r²SCAN+rVV10 predicts that Mo(C6H6)2 adsorbed on a full inhibitor layer of acetylacetone (enol) (bound by Hacac → C5H7O2* + ½ H2; 2.7 per nm²) on bare (110) face of tungsten (1.48 nm² cell) (remark: not checked against measurements; a structure isn't fully relaxed) has a molecular adsorption energy (negative if bound) of -0.66 eV.
HSE06-D3(BJ)//r²SCAN+rVV10 predicts that isopropanol adsorbed on amorphous Si3N4 with 4.3 NH2 and 4.3 NH per nm² (1.16 nm² cell) (remark: not checked against measurements; one patch of a glass that a learned potential made; the slab has a lower form) has a molecular adsorption energy (negative if bound) of -0.92 eV.
optB88-vdW//r²SCAN+rVV10 predicts that HfCl4 adsorbed on a full inhibitor layer of trimethoxy(propyl)silane (bound by Si(nPr)(OMe)3 + H* → SiC5H13O2* + CH4O; 1.8 per nm²) on TiN(111), with a full layer of O in the places of the next N, and H on one O in three (1.62 nm² cell) (remark: not checked against measurements) has a molecular adsorption energy (negative if bound) of -0.76 eV.
r²SCAN+rVV10 predicts that thiophene adsorbed on bare (110) face of molybdenum (1.12 nm² cell) has a molecular adsorption energy (negative if bound) of -2.88 eV.
ωB97M-V//r²SCAN+rVV10 predicts that 1,3-diisopropylimidazol-2-ylidene adsorbed on non-crystalline SiO2 with 4.1 surface OH groups per square nanometer (1.45 nm² cell) (remark: not checked against measurements; one patch of a glass that a learned potential made; the slab has a lower form) has a molecular adsorption energy (negative if bound) of -1.66 eV.
optB88-vdW//r²SCAN+rVV10 predicts that HfCl4 adsorbed on a full inhibitor layer of ethanol (bound by EtOH → C2H5O* + ½ H2; 5.7 per nm²), less one molecule per cell, on bare (0001) face of ruthenium (1.57 nm² cell) (remark: not checked against measurements; the inhibitors move aside, over an unknown barrier) has a molecular adsorption energy (negative if bound) of -2.28 eV.
optB88-vdW//r²SCAN+rVV10 predicts that H2O adsorbed on a full inhibitor layer of methoxytrimethylsilane (bound by SiMe3(OMe) + H* → SiC3H9* + CH4O; 2.5 per nm²) on amorphous HfO2 with 6.7 OH per nm² (1.19 nm² cell) (remark: r2SCAN+rVV10 missed its lab check on layers' densities and losses; one patch of a glass that a learned potential made) has a molecular adsorption energy (negative if bound) of -0.95 eV.
optB88-vdW//r²SCAN+rVV10 gives MoO2Cl2 adsorbed on a full inhibitor layer of benzotriazole (bound by benzotriazole + OH* → C6H4N3* + H2O; 3.6 per nm²), less one molecule per cell, on non-crystalline Al2O3 with 7.2 surface OH groups per square nanometer (1.11 nm² cell) (remark: not checked against measurements; includes a rearrangement of the surface; one patch of a glass that a learned potential made; the slab has a lower form) a molecular adsorption energy (negative if bound) of -1.37 eV.
optB88-vdW//r²SCAN+rVV10 gives (diethylamino)trimethylsilane adsorbed on bare (111) face of copper (0.88 nm² cell) (remark: not checked against measurements) a molecular adsorption energy (negative if bound) of -0.87 eV.